r2SCAN+rVV10 predicts that NdPb4Sb4 (P3m1, trigonal) has a mass density of 8.22 g/cm^3, an energy above the convex hull of competing phases of 47 meV atom⁻¹ and a Fermi-level density of states of 0.34 per eV per atom.
r2SCAN+D4 gives TiAsI3Cl4 (P63mc, hexagonal) a mass density of 3.17 g/cm^3.
r2SCAN gives YCuSe2 (P3m1, trigonal) a mass density of 5.58 g/cm^3, an energy above the convex hull of competing phases of 12 meV atom⁻¹ and a cohesive energy (E_coh) of 4.69 eV/atom. Measurements on YCuSe2 (trigonal, P-3) find a density of 5.57 g/cm³ (X-ray).
r2SCAN+U+rVV10 predicts that VSCl3 (P2/c, monoclinic) has a mass density of 2.74 g/cm^3 and an energy above the convex hull of competing phases of 177 meV atom⁻¹.
r2SCAN+U predicts that CrB3O6 (P63/m) has a mass density of 2.73 g/cm^3 and an energy above the convex hull of competing phases of 51 meV atom⁻¹.
r2SCAN+U gives LaAc3Fe4O12 (R32, rhombohedral) a mass density of 8.16 g/cm^3 and an energy above the convex hull of competing phases of 3 meV atom⁻¹.
r2SCAN+U gives CsMnCl3 (R-3m, rhombohedral) a mass density of 3.43 g/cm^3 and an energy above the convex hull of competing phases of -23 meV atom⁻¹. In experiments on it, the density is 3.48 g/cm³ (CsMnCl3 I (rhombohedral, 9-layer), immersion).
r2SCAN predicts that Sr3Co2O5Cl2 (I4/mmm, tetragonal) has a mass density of 4.82 g/cm^3, an energy above the convex hull of competing phases of 51 meV atom⁻¹ and a cohesive energy (E_coh) of 4.92 eV/atom.
r2SCAN gives KMn2CuSb2 (I41md, tetragonal) a mass density of 5.13 g/cm^3, an energy above the convex hull of competing phases of 67 meV atom⁻¹ and a cohesive energy (E_coh) of 3.01 eV/atom.
PBE predicts that K2Eu2OS2 (I4/mmm, tetragonal) has a mass density of 4.14 g/cm^3, an energy above the convex hull of competing phases of 83 meV atom⁻¹, a cohesive energy (E_coh) of 3.92 eV/atom and a Fermi-level density of states of 0.14 per eV per atom.
r2SCAN gives Mg5Sb2Te2 (F-43m) a mass density of 3.60 g/cm^3, an energy above the convex hull of competing phases of 110 meV atom⁻¹ and a cohesive energy (E_coh) of 2.67 eV/atom.
PBE predicts that LaZnPO (P4/nmm, tetragonal) has a mass density of 5.69 g/cm^3, an energy above the convex hull of competing phases of 7 meV atom⁻¹ and a cohesive energy (E_coh) of 4.87 eV/atom.
PBE gives hexagonal Laves phase FeBe2 a mass density of 4.79 g/cm^3, an energy above the convex hull of competing phases of -89 meV atom⁻¹, a cohesive energy (E_coh) of 4.40 eV/atom and a Fermi-level density of states of 0.32 per eV per atom. When FeBe2 (P63/mmc) is measured, the density is 4.632 g/cm³ (X-ray density).
PBE predicts that Y2Pt2In (P4/mbm, tetragonal) has a mass density of 10.14 g/cm^3, an energy above the convex hull of competing phases of 23 meV atom⁻¹, a cohesive energy (E_coh) of 5.44 eV/atom and a Fermi-level density of states of 0.63 per eV per atom.
r2SCAN+rVV10 predicts that Sc(SO4)Cl (P4/nmm) has a mass density of 2.77 g/cm^3 and a cohesive energy (E_coh) of 5.18 eV/atom.
r2SCAN gives PbHfF7 (Pm, monoclinic) a mass density of 5.86 g/cm^3, an energy above the convex hull of competing phases of 65 meV atom⁻¹ and a cohesive energy (E_coh) of 4.92 eV/atom.
r2SCAN predicts that AgFeSe2 (Pna21, orthorhombic) has a mass density of 5.54 g/cm^3 and a cohesive energy (E_coh) of 3.46 eV/atom.
r2SCAN+U+rVV10 predicts that FeCl2 (C2/m) has a mass density of 3.26 g/cm^3 and an energy above the convex hull of competing phases of -265 meV atom⁻¹. In the lab, FeCl2 (lawrencite, R-3m) shows a density of 3.16 g/cm³ (specific gravity).
r2SCAN+rVV10 gives Co3H3Te2O12 (P1, triclinic) a mass density of 5.52 g/cm^3, an energy above the convex hull of competing phases of 55 meV atom⁻¹ and a cohesive energy (E_coh) of 4.20 eV/atom.
r2SCAN+rVV10 predicts that As2O3 (C2, monoclinic) has a mass density of 3.98 g/cm^3 and a cohesive energy (E_coh) of 4.22 eV/atom. Measurements on As2O3 (amorphous) find a density of 3.7026 g/cm³. Measurements on As2O3 (phase not stated) find a cohesive energy of 4.16 eV per atom (heats of formation).
r2SCAN predicts that La2Ni3Pb2 (R-3m, rhombohedral) has a mass density of 9.27 g/cm^3, an energy above the convex hull of competing phases of 143 meV atom⁻¹, a cohesive energy (E_coh) of 4.26 eV/atom and a Fermi-level density of states of 0.56 per eV per atom.
r2SCAN+rVV10 predicts that RbRh2NbO6 (P6322, hexagonal) has a mass density of 5.00 g/cm^3, an energy above the convex hull of competing phases of 99 meV atom⁻¹ and a cohesive energy (E_coh) of 5.39 eV/atom.
r2SCAN predicts that B5C2 (C2/m, monoclinic) has a mass density of 2.70 g/cm^3 and a cohesive energy (E_coh) of 6.58 eV/atom.
r2SCAN+rVV10 predicts that CrNbI6 (P-31m, trigonal) has a mass density of 5.17 g/cm^3, an energy above the convex hull of competing phases of 63 meV atom⁻¹ and a cohesive energy (E_coh) of 2.98 eV/atom.